Computed values

Within DFT (r2SCAN), Fe substituting for Ga in wolframite-type GaTaO4 in P2/c (1 in 4) is found to have a total spin magnetic moment of the cell of 5 μ_B and a maximum local spin moment of 4.048 μ_B. Sc-site Ni (Ni$_{\mathrm{Sc}}$) in wolframite-type scandium orthotantalate in P2/c (1 in 8) was studied in DFT (PBEsol), where its total spin magnetic moment of the cell equals 1 μ_B and its maximum local spin moment equals 0.753 μ_B. Within DFT (r2SCAN), Ti-site Sc (Sc$_{\mathrm{Ti}}$) in Hf$_2$TiSiC$_4$ in P3m1 (1 in 4) (remark: doubtful: the moment doesn't fit the electron count, so bands are partly filled on this k-mesh) is found to have a total spin magnetic moment of the cell of 0.875 μ_B and a maximum local spin moment of 0.101 μ_B. Within r2SCAN+D3(BJ), Cl substituting for O (5-fold site) in Ba3SrTa2O9 in P63/m (1 in 18) is found to have a total spin magnetic moment of the cell of 1 μ_B and a maximum local spin moment of 0.180 μ_B. Mg-site Cr (Cr$_{\mathrm{Mg}}$) (6-fold site) in magnesium niobium oxide Mg$_3$Nb$_6$O$_{11}$ in P-3m1 (1 in 6) was studied in DFT (PBEsol) (remark: doubtful), where its total spin magnetic moment of the cell equals 2.097 μ_B. A neutral Mn antisite on the As site (Mn$_{\mathrm{As}}$) in CaMn$_2$NAs in Cmcm (30-atom cell) was studied in DFT (r2SCAN) (remark: doubtful: the moment doesn't fit the electron count, so bands are partly filled on this k-mesh), where its total spin magnetic moment of the cell equals 5.805 μ_B and its maximum local spin moment equals 3.758 μ_B. A neutral As vacancy in BaTiAs2O8 in P-3 (36-atom cell) was studied in DFT (r2SCAN), where its total spin magnetic moment of the cell equals 1 μ_B and its maximum local spin moment equals 0.330 μ_B. Neutral V_O (site 3 of 3) in triclinic Ba₂LaRuO₆ in P-1 (30-atom cell) was studied in DFT (PBEsol) (remark: not the ground state), where its total spin magnetic moment of the cell equals 7 μ_B and its maximum local spin moment equals 1.443 μ_B. Within optB88-vdW, Ta-site Pt (Pt$_{\mathrm{Ta}}$) in orthorhombic lanthanum orthotantalate (1 in 4) is found to have a total spin magnetic moment of the cell of 1 μ_B and a maximum local spin moment of 0.396 μ_B. Within DFT (r2SCAN), a neutral Ba vacancy (V$_{\mathrm{Ba}}$) in Ba$_2$CN$_2$Br$_2$ in C2/m (28-atom cell) is found to have a total spin magnetic moment of the cell of 2 μ_B and a maximum local spin moment of 0.246 μ_B. O-site N (N$_{\mathrm{O}}$) in bismuth gallium oxide BiGaO$_3$ in R-3 (1 in 24) was studied in DFT (PBEsol) (remark: doubtful: it relaxed to a cell whose proportions differ from the given one's by over 8%), where its total spin magnetic moment of the cell equals 1 μ_B and its maximum local spin moment equals 0.631 μ_B. Within DFT (LDA), vanadium-site Cd (Cd$_{\mathrm{V}}$) in scheelite-type scandium orthovanadate in I4$_1$/a (1 in 4) is found to have a total spin magnetic moment of the cell of 1 μ_B and a maximum local spin moment of 0.700 μ_B. Within DFT (LDA), Lu-site Ba (Ba$_{\mathrm{Lu}}$) in LiLuC$_2$O$_6$ in R-3 (1 in 4) is found to have a total spin magnetic moment of the cell of 0.911 μ_B and a maximum local spin moment of 0.045 μ_B. Within r2SCAN+D3(BJ), a neutral Na vacancy (site 2 of 2) in Na2TlBiI6 in R3 (30-atom cell) (remark: doubtful: the moment doesn't fit the electron count, so bands are partly filled on this k-mesh) is found to have a total spin magnetic moment of the cell of 0.777 μ_B and a maximum local spin moment of 0.144 μ_B. Within r2SCAN+rVV10, Hg-site Al (Al$_{\mathrm{Hg}}$) in cesium chromium mercury bromide Cs$_2$CrHg$_2$Br$_4$ in I4/mmm (1 in 8) is found to have a total spin magnetic moment of the cell of 17 μ_B and a maximum local spin moment of 3.879 μ_B. Ge substituting for Nb in B-Nb2O5 in C2/c (1 in 8) was studied in DFT (r2SCAN), where its total spin magnetic moment of the cell equals 1 μ_B and its maximum local spin moment equals 0.748 μ_B. Ta-site Mo (Mo$_{\mathrm{Ta}}$) in M'-type gadolinium orthotantalate (25% Mo) was studied in PBEsol+SOC (remark: doubtful), where its total spin magnetic moment of the cell equals 28.81 μ_B, its maximum local spin moment equals 6.755 μ_B and its magnitude of the largest atomic orbital magnetic moment equals 0.047 μ_B. Within DFT (PBEsol), S-site Bi (Bi$_{\mathrm{S}}$) (next to 4 Cd) in cadmium mercury sulfide CdHgS$_2$ in P3m1 (1 in 16) (remark: doubtful: the moment doesn't fit the electron count, so bands are partly filled on this k-mesh) is found to have a total spin magnetic moment of the cell of 0.667 μ_B and a maximum local spin moment of 0.186 μ_B. A neutral vanadium vacancy (Vac$_{\mathrm{V}}$) in K$_2$BaMnV$_2$O$_8$ in P-3m1 (28-atom cell) was studied in DFT (r2SCAN), where its total spin magnetic moment of the cell equals 5 μ_B. A neutral Na vacancy (V$_{\mathrm{Na}}$) in NaNiSO$_4$F in C2/c (32-atom cell) was studied in DFT (r2SCAN) (remark: not the ground state), where its total spin magnetic moment of the cell equals 7 μ_B and its maximum local spin moment equals 1.625 μ_B. Within DFT (PBEsol), a neutral interstitial O atom (O$_{\mathrm{i}}$) in francium sodium bromide Fr$_2$Na$_3$Br$_5$ in C2/m (30-atom cell) is found to have a total spin magnetic moment of the cell of 2 μ_B and a maximum local spin moment of 1.332 μ_B. Within DFT (LDA), In7FeSe8 in Cm (far pair) (remark: doubtful: the moment doesn't fit the electron count, so bands are partly filled on this k-mesh) is found to have a total spin magnetic moment of the cell of 7.56 μ_B and a maximum local spin moment of 2.999 μ_B. A neutral Sn vacancy in PdSnSe3 in C2/m (30-atom cell) was studied in DFT (PBEsol) (remark: doubtful), where its total spin magnetic moment of the cell equals 0.000 μ_B. Within optB88-vdW, a neutral In vacancy (V$_{\mathrm{In}}$) (next to 2 N and 2 P) in In$_2$Al$_2$N$_3$P in Pm (under -2.4% of biaxial strain in the (001) plane (on the ordered crystal's own axes), 32-atom cell) is found to have a total spin magnetic moment of the cell of 0.999 μ_B and a maximum local spin moment of 0.472 μ_B.